DFT results

a-Ta₂O₅ (4.7 OH/nm²), reaction [C6H6N]* + Ru(tmm)(CO)3 → [C6H6N]Ru(tmm)(CO)2* + CO (Ru(tmm)(CO)3 = tricarbonyl(trimethylenemethane)ruthenium) at a full inhibitor layer of aniline (bound by aniline + OH* → C6H6N* + H2O; 3.9 per nm²), less one molecule per cell,, 1.27 nm² cell, gas at 10 Pa
functional: transition-state theory on rev-vdW-DF2//r²SCAN+rVV10
remark: not checked against measurements; from a constrained structure, not a true saddle; one patch of a glass that a learned potential made; the slab has a lower form; with estimated vibrations
log10 of the rate constant of the reaction from the adsorbed state in s⁻¹ (250 °C): -10.8

bulk MnCl2 (R-3m), etch reaction MnCl2(s) + 2 CO(g) → MnCl2(CO)2(g)
functional: rev-vdW-DF2//r²SCAN+rVV10
remark: only r2SCAN+rVV10 has a lab check's verdict; another spin state is close in energy
overall reaction energy per atom removed: 1.01 eV

CuAu-ordered GaAlAs₂ (P4̄m2, no. 115), nitrogen interstitial, an ordered alloy
functional: DD-RSH-CAM
remark: a lower state may be missing; this method missed its lab check
transition level above valence band (+1/0): 0.14 eV
transition level below conduction band (+1/0): 1.90 eV
transition level above valence band (0/-1): 1.03 eV
transition level below conduction band (0/-1): 1.00 eV

uncharged aqueous species [Ta(C₂O₄)(OH)₃(H₂O)], distorted octahedral, singlet, ligand bound by 2 carboxyl O; ligand, in any protonation state: oxalate
functional: B3LYP-D4/C-PCM with no outer waters
O-H bond length of the most positive H: 0.972 Å
zero-point energy: 231.6 kJ/mol
coordination number of Ta: 6

gas-phase dissociation WOCl4(SMe2) → WOCl3(SMe2) + Cl
functional: ωB97M-V//ωB97X-D3(BJ)
remark: not checked against measurements
bond dissociation energy at 0 K: 2.24 eV

zirconium trialuminide (Al₃Zr) (I4/mmm, no. 139), 0.2 at.% excess Al, D023 structure
functional: RPBE + dilute-defect thermodynamics
remark: the same calculation in r2SCAN missed its lab check on diffusion in compounds; a lower path may exist
effective activation energy at 300 °C of diffusion by the Al antisite-vacancy pair, formation plus migration (along c): 4.54 eV
effective activation energy at 300 °C of diffusion by the divacancy, formation plus migration (along c): 4.49 eV
effective activation energy at 300 °C of diffusion by the Al interstitial, formation plus migration (along c): 2.99 eV
effective activation energy at 300 °C of diffusion by the Zr interstitial, formation plus migration (along c): 8.92 eV

gas-phase reaction RhH(PF3)4 → Rh(PF3)4 + H
functional: a collision-limit estimate on r²SCAN-D4//PBE0-D3(BJ)
remark: not checked against measurements
log10 of an upper bound on the high-pressure rate constant in s⁻¹ (200 °C): -16.0
log10 of an upper bound on the high-pressure rate constant in s⁻¹ (300 °C): -10.1
log10 of an upper bound on the high-pressure rate constant in s⁻¹ (400 °C): -5.9

on Rh(111), the step BHOC(CH₃)(CHC(CH₃)(O))(a) → acac(a) + BH(a), acac: acetylacetonate
functional: rev-vdW-DF2
B-O distance in the transition state (breaking bond): 2.08 Å
magnitude of the transition state's imaginary frequency (rigid slab): 201 cm-1
net Bader charge on the adsorbate in the transition state: -0.42 e
zero-point correction to the forward barrier: -0.06 eV

DB_Si (Ge2Si back-bond configuration) near the Si₀.₇₅Ge₀.₂₅(001)/SiO₂/HfO₂ interface (Si₀.₇₅Ge₀.₂₅ at the in-plane lattice constant of Si), 0.6 Å into the Si0.75Ge0.25 from interface 4, the lower (001) face of Si0.75Ge0.25 against SiO2, total charge 0, reaction: Si• + HF → Si-F + H
functional: r²SCAN + transition-state theory with a kT/h prefactor
remark: one path at one site in one model; a route with other bond changes is lower; the released atom ends up bonded, not free; not checked against measurements
log10 of the zero-point-corrected forward rate per second (at 125 °C): -4.0
log10 of the zero-point-corrected forward rate per second (at 400 °C): 3.1
log10 of the zero-point-corrected reverse rate per second (at 125 °C): -7.1
log10 of the zero-point-corrected reverse rate per second (at 400 °C): 1.3

the fcc Ir(111) / 1 atomic plane of hcp Ru(0001) / fcc Ir(111) junction, listed from the bottom up, strained by up to 0.4%, close-packed rows parallel, the two leads twinned
functional: r²SCAN + Landauer transport
remark: this method missed its lab check on sharp joins of pure metals; an idealized interface
specific resistance: 0.208 fΩ m²
mean electron reflection probability: 28.4 %
Landauer conductance per area: 1.363 ×10¹⁵ S/m²

amorphous InGaZnO4 (cooled at 270 K/ps), O atom (bonded to 2 In and 2 Zn; 2.54 Å from the defect) at an O vacancy (charge 0; the missing O was bonded to 2 In, 1 Ga and 1 Zn; nearest metals Ga at 1.5 Å, Zn at 2.2 Å, In at 2.3 Å, In at 2.8 Å and Ga at 3.3 Å)
functional: r2SCAN
remark: not checked against measurements; a learned potential made the glass; with the core hole its sign may differ
initial-state O 1s binding-energy shift (relative to its element's mean in the defect-free film): -0.34 eV
initial-state O 1s binding-energy shift (relative to the same atom without the defect): 0.23 eV

clean TiN(100) vs. amorphous Si₃N₄ (4.3 NH₂/nm², 4.3 NH/nm²), initial uptake of tricarbonyl(2,3-dimethylbutadiene)ruthenium after the inhibitor pyridine (100 Pa; a layer with a one-molecule gap in each cell wherever it stays), precursor at 10 Pa
functional: transition-state theory on optB88-vdW//r²SCAN+rVV10 (no better than guessing on published processes)
remark: r2SCAN+rVV10 missed its lab check on sticking probabilities; first steps on ideal surfaces, not a film's selectivity; one patch of a glass that a learned potential made; the limits are for a further step that takes 1 s or no time; the slab has a lower form; this approach missed its lab check on selectivity; uptake on TiN(100) may be too low
lower limit of log10 of the uptake rate on TiN(100) over that on Si3N4 (150 °C): -6.2
lower limit of log10 of the uptake rate on TiN(100) over that on Si3N4 (250 °C): -8.1
lower limit of log10 of the uptake rate on TiN(100) over that on Si3N4 (350 °C): -9.4
upper limit of log10 of the uptake rate on TiN(100) over that on Si3N4 (150 °C): -2.8
upper limit of log10 of the uptake rate on TiN(100) over that on Si3N4 (250 °C): -2.7
upper limit of log10 of the uptake rate on TiN(100) over that on Si3N4 (350 °C): -2.7